Within r2SCAN, an O atom (bonded to 1 In, 1 Ga and 2 Zn; to 1 In, 1 Ga and 1 Zn without the defect; 3.95 Å from the defect) at an O vacancy holding one H (charge +1; as H on metal; the missing O was bonded to 1 In, 1 Ga and 2 Zn; nearest metals Ga at 1.9 Å, Zn at 2.0 Å, In at 2.1 Å, Zn at 2.6 Å and Ga at 3.5 Å) in a-InGaZnO4 model prepared by cooling at 270 K/ps (remark: not checked against measurements; a learned potential made the glass; without the cell's charged background, about 0.2 eV higher per unit of positive charge; with the core hole its sign may differ) is found to have an initial-state O 1s binding-energy shift (relative to its element's mean in the defect-free film) of -0.03 eV and an initial-state O 1s binding-energy shift (relative to the same atom without the defect) of 0.48 eV.